First-principles data

Formula & Space group & Functional & Speed of sound (shear waves, polycrystal) [km/s] & Θ_D (elastic) [K] \\
\hline
rhombohedral Ta₃Nb₃HgSn & R3 & SevenNet-l3i5 (machine-learned potential) & 1.764 & 223.1 \\
tetragonal InGa₂B₂P₅ & I-4m2 & DFT-PBEsol & 3.901 & 499.3 \\
monoclinic Ta₂Nb₄HgSn & Pm & SevenNet-l3i5 (machine-learned potential) & 1.833 & 231.8 \\
Ga3AlIn2N6 & P31m & DFT-PBEsol & 3.738 & 535.5 \\
CoCu3 & Pm-3m & MACE-MPA-0 (machine-learned potential) & 2.529 & 371.3 \\
rhombohedral AlInSc₂O₆ & R3 & SevenNet-l3i5 (machine-learned potential) & 4.088 & 604.8 \\
trigonal B₆N₃As₂P & P31m & MACE-MPA-0 (machine-learned potential) & 4.639 & 724.2 \\
triclinic Hf₂Sn₂SeS₇ & P1 & MACE-MPA-0 (machine-learned potential) & 2.140 & 258.6 \\